{"formula": "LaGdZr₂O₇", "sg": "Imma, no. 74", "xc": "r²SCAN", "conduction-band effective mass [mₑ]": 1.00}
{"formula": "BaHf(BO₃)₂", "sg": "R3̄, no. 148", "xc": "r²SCAN", "elastic modulus c15 [GPa]": -12.7}
{"formula": "FrNa₂NbS₄", "sg": "I4̄2m, no. 121", "xc": "r²SCAN+rVV10", "nearest-neighbour Nb–S distance [angstrom]": 2.28, "nearest-neighbour Na–S distance [angstrom]": 2.81, "nearest-neighbour Fr–S distance [angstrom]": 3.53}
{"formula": "C₆H₄CdN₂O₄S₃", "sg": "P2₁2₁2₁, no. 19", "xc": "r²SCAN+rVV10", "formation energy [eV atom⁻¹]": -0.38}
{"formula": "K3NdAs2S8", "sg": "C2/c", "xc": "r²SCAN+rVV10 shifted to the HSE06 gap", "refractive index at 589 nm for light polarized at 30° to a": 2.14, "n(589 nm) at 57° from c": 2.21, "n (E ∥ b, λ = 589 nm)": 2.26}
{"formula": "Ag₆AuIn", "sg": "P4/mmm, no. 123", "xc": "r²SCAN", "⟨ε_2^inter⟩ (800–2500 nm)": 33}
{"formula": "Ca₂RhPt₃Sn₄", "sg": "P4̄m2, no. 115", "xc": "r²SCAN", "bulk modulus B_0 [GPa]": 100}
{"formula": "CCl₂F₂", "sg": "Fdd2, no. 43", "xc": "r²SCAN+rVV10", "elastic modulus c11 [GPa]": 14.0, "elastic modulus c12 [GPa]": 4.5, "elastic modulus c13 [GPa]": 8.9, "elastic modulus c22 [GPa]": 14.3, "elastic modulus c23 [GPa]": 7.7, "elastic modulus c33 [GPa]": 12.0}